Simulation summary

- Cu3Li (R-3m): mBEEF DOS within ~0.4 eV of EF 0.276 states/eV per atom